[dielectric-dependent r²SCAN hybrid on r²SCAN geometries] SiC (silicon carbide) [P6₃mc], Ni_Si at a 90° Si-core Shockley partial on the (0001) basal plane, 4H polytype, Burgers vector 1/3⟨1-100⟩, line along ⟨11-20⟩, glide plane (0001), core structure: glide set, with the single-period reconstruction, one defect per 12.3 Å of line (remark: the same calculation in r2SCAN missed its lab check in Si): E_b to the dislocation (q = -1, E_b > 0 attractive) = 2.09 eV